Computed values

Fe2SrO4 [P21/m, no. 11], at 600 K | r2SCAN+U | phonon frequency below which 50% of the heat is carried for a grain size of 100 nm 83 cm-1 | phonon frequency below which 90% of the heat is carried for a grain size of 100 nm 245 cm-1
V2ZrCaO8 [I-4m2, no. 119], at 600 K | r²SCAN | phonon frequency below which 50% of the heat is carried for a grain size of 100 nm 93 cm-1 | phonon frequency below which 90% of the heat is carried for a grain size of 100 nm 332 cm-1
Ca2Mg(PO4)2·2H2O [P-1, no. 2], at 300 K | r²SCAN | phonon frequency below which 50% of the heat is carried for a grain size of 100 nm 97 cm-1 | phonon frequency below which 90% of the heat is carried for a grain size of 100 nm 232 cm-1
banalsite (Al4BaNa2Si4O16) [Iba2, no. 45], at 300 K | r²SCAN | phonon frequency below which 50% of the heat is carried for a grain size of 100 nm 65 cm-1 | phonon frequency below which 90% of the heat is carried for a grain size of 100 nm 331 cm-1
Ga2CrMoO6 [C2/c], at 600 K | r2SCAN+U | phonon frequency below which 50% of the heat is carried for a grain size of 100 nm 90 cm-1 | phonon frequency below which 90% of the heat is carried for a grain size of 100 nm 230 cm-1
Al5As3Se3 [Pmm2, no. 25], at 600 K | r²SCAN | phonon frequency below which 50% of the heat is carried for a grain size of 100 nm 77 cm-1 | phonon frequency below which 90% of the heat is carried for a grain size of 100 nm 139 cm-1
La2OTe2 [Ibam, no. 72], at 300 K | r2SCAN+rVV10 | phonon frequency below which 50% of the heat is carried for a grain size of 100 nm 51 cm-1 | phonon frequency below which 90% of the heat is carried for a grain size of 100 nm 130 cm-1
Ba2HfSnO6 [Fm-3m], at 300 K | r²SCAN | phonon frequency below which 50% of the heat is carried for a grain size of 100 nm 136 cm-1 | phonon frequency below which 90% of the heat is carried for a grain size of 100 nm 306 cm-1
CrZn2MgN4 [Pmn21, no. 31], at 600 K | r²SCAN | phonon frequency below which 50% of the heat is carried for a grain size of 100 nm 82 cm-1 | phonon frequency below which 90% of the heat is carried for a grain size of 100 nm 208 cm-1
Ca2TeF2 [I4/mmm, no. 139], at 300 K | r²SCAN | phonon frequency below which 50% of the heat is carried for a grain size of 100 nm 91 cm-1 | phonon frequency below which 90% of the heat is carried for a grain size of 100 nm 278 cm-1
Sc3AlO6 [R-3], at 300 K | r²SCAN | phonon frequency below which 50% of the heat is carried for a grain size of 100 nm 137 cm-1 | phonon frequency below which 90% of the heat is carried for a grain size of 100 nm 283 cm-1
BiAgCaBa [F-43m, no. 216], at 300 K | r2SCAN+rVV10 | phonon frequency below which 50% of the heat is carried for a grain size of 100 nm 33 cm-1 | phonon frequency below which 90% of the heat is carried for a grain size of 100 nm 103 cm-1
scandium tantalate (ScTaO4) [Pnc2, no. 30], at 300 K | r²SCAN | phonon frequency below which 50% of the heat is carried for a grain size of 100 nm 89 cm-1 | phonon frequency below which 90% of the heat is carried for a grain size of 100 nm 264 cm-1
AgSrSeF [P4/nmm, no. 129], at 300 K | r²SCAN | phonon frequency below which 50% of the heat is carried for a grain size of 100 nm 89 cm-1 | phonon frequency below which 90% of the heat is carried for a grain size of 100 nm 269 cm-1
Al2Y6SiS14 [P3, no. 143], at 300 K | r²SCAN | phonon frequency below which 50% of the heat is carried for a grain size of 100 nm 47 cm-1 | phonon frequency below which 90% of the heat is carried for a grain size of 100 nm 111 cm-1
BaCO3 [R3m], at 300 K | r²SCAN | phonon frequency below which 50% of the heat is carried for a grain size of 100 nm 61 cm-1 | phonon frequency below which 90% of the heat is carried for a grain size of 100 nm 110 cm-1
InMgYS4 [Imma, no. 74], at 300 K | r²SCAN | phonon frequency below which 50% of the heat is carried for a grain size of 100 nm 58 cm-1 | phonon frequency below which 90% of the heat is carried for a grain size of 100 nm 152 cm-1
Pt3MnSe8 [R-3m, no. 166], at 300 K | r2SCAN+rVV10 | phonon frequency below which 50% of the heat is carried for a grain size of 100 nm 60 cm-1 | phonon frequency below which 90% of the heat is carried for a grain size of 100 nm 105 cm-1
HfCa2O4 [Pbam, no. 55], at 600 K | r²SCAN | phonon frequency below which 50% of the heat is carried for a grain size of 100 nm 105 cm-1 | phonon frequency below which 90% of the heat is carried for a grain size of 100 nm 308 cm-1
WTiCrO6 [P42nm, no. 102], at 300 K | r2SCAN+U | phonon frequency below which 50% of the heat is carried for a grain size of 100 nm 108 cm-1 | phonon frequency below which 90% of the heat is carried for a grain size of 100 nm 276 cm-1
defect chalcopyrite cadmium gallium telluride, at 300 K | r2SCAN+rVV10 | phonon frequency below which 50% of the heat is carried for a grain size of 100 nm 34 cm-1 | phonon frequency below which 90% of the heat is carried for a grain size of 100 nm 69 cm-1
perovskite RhNdO3, at 600 K | r²SCAN | phonon frequency below which 50% of the heat is carried for a grain size of 100 nm 82 cm-1 | phonon frequency below which 90% of the heat is carried for a grain size of 100 nm 247 cm-1
RuFeHfGe [F-43m, no. 216], at 600 K | r²SCAN | phonon frequency below which 50% of the heat is carried for a grain size of 100 nm 101 cm-1 | phonon frequency below which 90% of the heat is carried for a grain size of 100 nm 208 cm-1
tin(IV) pyrophosphate (SnP2O7) [P-1, no. 2], at 600 K | r²SCAN | phonon frequency below which 50% of the heat is carried for a grain size of 100 nm 78 cm-1 | phonon frequency below which 90% of the heat is carried for a grain size of 100 nm 414 cm-1
Sr3Ga3Ge2NbO14 [P321, no. 150], at 600 K | r²SCAN | phonon frequency below which 50% of the heat is carried for a grain size of 100 nm 59 cm-1 | phonon frequency below which 90% of the heat is carried for a grain size of 100 nm 313 cm-1
AlPSe4 [P-42c, no. 112], at 300 K | r2SCAN+rVV10 | phonon frequency below which 50% of the heat is carried for a grain size of 100 nm 100 cm-1 | phonon frequency below which 90% of the heat is carried for a grain size of 100 nm 381 cm-1
palladium(II) fluorosulfate (PdS2O6F2) [P-3, no. 147], at 300 K | r2SCAN+rVV10 | phonon frequency below which 50% of the heat is carried for a grain size of 100 nm 46 cm-1 | phonon frequency below which 90% of the heat is carried for a grain size of 100 nm 143 cm-1
RbFeS2O8 [P-3, no. 147], at 300 K | r2SCAN+U | phonon frequency below which 50% of the heat is carried for a grain size of 100 nm 69 cm-1 | phonon frequency below which 90% of the heat is carried for a grain size of 100 nm 296 cm-1
MgSb2Se4 [C2/m, no. 12], at 300 K | r2SCAN+rVV10 | phonon frequency below which 50% of the heat is carried for a grain size of 100 nm 39 cm-1 | phonon frequency below which 90% of the heat is carried for a grain size of 100 nm 118 cm-1
CuNd2BaO5 [P4/mbm, no. 127], at 300 K | r²SCAN | phonon frequency below which 50% of the heat is carried for a grain size of 100 nm 85 cm-1 | phonon frequency below which 90% of the heat is carried for a grain size of 100 nm 310 cm-1
BeCN2 [I-42d, no. 122], at 300 K | r²SCAN | phonon frequency below which 50% of the heat is carried for a grain size of 100 nm 163 cm-1 | phonon frequency below which 90% of the heat is carried for a grain size of 100 nm 328 cm-1
SnMgTeO6 [P-31c, no. 163], at 300 K | r²SCAN | phonon frequency below which 50% of the heat is carried for a grain size of 100 nm 117 cm-1 | phonon frequency below which 90% of the heat is carried for a grain size of 100 nm 262 cm-1